Q: What does RPBE on r2SCAN+rVV10 geometries give for a shorted capacitor of wurtzite GaN (0001) between C-ended TiC(111) electrodes (8 cation planes thick, rock-salt TiC strained to fit the film, single domain) (remark: not checked against measurements; an interface reacted; a band edge is near the Fermi level in r2SCAN+rVV10, so carriers may spill into the film)?
A: The out-of-plane electric field E$_{z}$ inside the film (negative if antiparallel to P) is 8.4 MV/cm.

Task: estimate the TASK on r2SCAN+rVV10 geometries result for the Mo(110)/P21/c-ZrO$_{2}$(001)/Mo(110) heterostructure in short circuit (8 cation planes thick, clamped to the polar phase's lattice, twofold axis a along the polar phase's long axis, bcc Mo strained to fit the film, abrupt single-domain model) (remark: not checked against measurements).
Answer: magnitude of the normal component of the electric field within the film 0.2 MV/cm

Q: What does TASK on r2SCAN+rVV10 geometries give for a short-circuited Au(001)/BaTiO$_{3}$(001)/Au(001) capacitor with a tetragonal P4mm film (17 cation planes thick, ending in BaO, fcc Au strained to fit the film, abrupt single-domain model) (remark: not checked against measurements)?
A: The out-of-plane electric field E$_{z}$ inside the film (negative if antiparallel to P) is -1.7 MV/cm.

Task: estimate the RPBE on r2SCAN+rVV10 geometries result for a ferroelectric o-phase (Pca21) Hf$_{0.5}$Zr$_{0.5}$O$_{2}$ (001) layer between two grounded Mo (110) contacts (8 cation planes thick, ordered alloy, bcc Mo strained to fit the film, abrupt single-domain model, polarization counted from cubic fluorite, with 1/2 O added and 1/2 H added for each outermost cation at its top interface, polarized toward the top interface) (remark: not checked against measurements).
Answer: out-of-plane electric field E$_{z}$ inside the film (negative if antiparallel to P) -0.5 MV/cm

Q: What does PBEsol on r2SCAN+rVV10 geometries give for a shorted thin-film capacitor of wurtzite-structured GaN(0001) with O-terminated RuO$_{2}$(101) as top and bottom electrodes (8 cation layers, rutile RuO$_{2}$ strained to match the film, single-domain state) (remark: not checked against measurements; the electrode is strained by up to 5.2%; an electrode reconstructed; an interface reacted)?
A: The out-of-plane electric field E$_{z}$ inside the film (negative if antiparallel to P) is -3.9 MV/cm.

Task: estimate the RPBE on r2SCAN+rVV10 geometries result for a (001)-oriented polar orthorhombic Hf$_{0.5}$Zr$_{0.5}$O$_{2}$ film (space group Pca2_1) between two short-circuited TiN(110) electrodes (d = 8 cation planes, ordered cation sublattice, B1-phase TiN strained to be commensurate with the film, one domain, abrupt junctions, P referred to the cubic fluorite parent phase) (remark: not checked against measurements).
Answer: out-of-plane electric field E$_{z}$ inside the film (negative if antiparallel to P) -5.8 MV/cm

Q: What does PBEsol on r2SCAN+rVV10 geometries give for a ferroelectric o-phase (Pca21) Hf$_{0.5}$Zr$_{0.5}$O$_{2}$ (001) layer between two grounded W (110) contacts (8 cation planes thick, ordered alloy, bcc W strained to fit the film, abrupt single-domain model, polarization counted from cubic fluorite, with 1 O removed for each outermost cation at its top interface, polarized toward the top interface) (remark: not checked against measurements)?
A: The out-of-plane electric field E$_{z}$ inside the film (negative if antiparallel to P) is -4.4 MV/cm.

Q: What does RPBE on r2SCAN+rVV10 geometries give for a w-Al$_{0.67}$Sc$_{0.33}$N(0001) capacitor (Al(111) electrodes, shorted, V = 0) (8 cation planes thick, ordered alloy with zigzag chains of the rarer cation, fcc Al strained to fit the film, abrupt single-domain model, with 1/3 H added for each outermost cation at its top interface, polarized toward the top interface) (remark: not checked against measurements; an electrode reconstructed)?
A: The out-of-plane electric field E$_{z}$ inside the film (negative if antiparallel to P) is 0.3 MV/cm.

Q: What does RPBE on r2SCAN+rVV10 geometries give for a w-AlN(0001) capacitor (Pt(111) electrodes, shorted, V = 0) (monodomain ferroelectric 12 cation layers thick, fcc Pt constrained to its in-plane lattice, abrupt interfaces) (remark: not checked against measurements; an electrode reconstructed)?
A: The out-of-plane electric field E$_{z}$ inside the film (negative if antiparallel to P) is -0.2 MV/cm.

Q: What does TASK on r2SCAN+rVV10 geometries give for a ferroelectric o-phase (Pca21) Hf$_{0.5}$Zr$_{0.5}$O$_{2}$ (111) layer between two grounded Ru (0001) contacts (thickness: 6 cation planes, alloy: ordered, electrodes: hcp Ru strained to the film, model: abrupt single-domain, P reference: cubic fluorite, top interface: +1/2 F per outermost cation, P direction: top to bottom) (remark: not checked against measurements)?
A: The out-of-plane electric field E$_{z}$ inside the film (negative if antiparallel to P) is 2.7 MV/cm.

Task: estimate the TASK on r2SCAN+rVV10 geometries result for a short-circuited SrRuO$_{3}$/BaTiO$_{3}$/SrRuO$_{3}$ (001) capacitor with a tetragonal P4mm film and RuO$_{2}$-terminated electrodes (film: 17 cation layers, termination: BaO, electrodes: SrRuO$_{3}$ (cubic perovskite) strained to the film, model: abrupt single-domain) (remark: not checked against measurements; sensitive to spin).
Answer: out-of-plane electric field E$_{z}$ inside the film (negative if antiparallel to P) -2.6 MV/cm

Q: What does LDA on r2SCAN+rVV10 geometries give for a shorted capacitor of tetragonal (P4mm) KNbO3 (001) between SrO-ended SrIrO3(001) electrodes (17 cation planes thick, ending in NbO2, cubic perovskite SrIrO3 strained to fit the film, abrupt single-domain model) (remark: not checked against measurements; sensitive to the k-mesh; carriers spilled into the film in r2SCAN+rVV10, so barriers and fields reflect a pinned band edge, not the interface)?
A: The out-of-plane electric field E$_{z}$ inside the film (negative if antiparallel to P) is -1.4 MV/cm.

Task: estimate the RPBE on r2SCAN+rVV10 geometries result for a shorted capacitor of wurtzite GaN (0001) between Rh(111) electrodes (8 cation planes thick, fcc Rh strained to fit the film, abrupt single-domain model) (remark: not checked against measurements).
Answer: out-of-plane electric field E$_{z}$ inside the film (negative if antiparallel to P) 0.9 MV/cm

Task: estimate the TASK on r2SCAN+rVV10 geometries result for a Pca2_1 HfO$_{2}$(111) ferroelectric capacitor with Rh(111) electrodes under short-circuit boundary conditions (6 cation layers thick, fcc Rh strained to match the film, abrupt interfaces, single domain, polarization referenced to cubic fluorite) (remark: not checked against measurements).
Answer: out-of-plane electric field E$_{z}$ inside the film (negative if antiparallel to P) 0.7 MV/cm

Q: What does RPBE on r2SCAN+rVV10 geometries give for a shorted capacitor of wurtzite Ga0.67Sc0.33N (0001) between Pt(111) electrodes (8 cation planes thick, ordered alloy with zigzag chains of the rarer cation, fcc Pt strained to fit the film, abrupt single-domain model) (remark: not checked against measurements)?
A: The out-of-plane electric field E$_{z}$ inside the film (negative if antiparallel to P) is 1.4 MV/cm.

Q: What does r2SCAN+rVV10 give for a w-Zn$_{0.67}$Mg$_{0.33}$O(0001) capacitor (Al(111) electrodes, shorted, V = 0) (8 cation planes thick, ordered alloy with zigzag chains of the rarer cation, fcc Al strained to fit the film, single domain) (remark: not checked against measurements; an electrode reconstructed; an interface reacted; carriers spilled into the film in r2SCAN+rVV10, so barriers and fields reflect a pinned band edge, not the interface)?
A: The out-of-plane electric field E$_{z}$ inside the film (negative if antiparallel to P) is -0.1 MV/cm.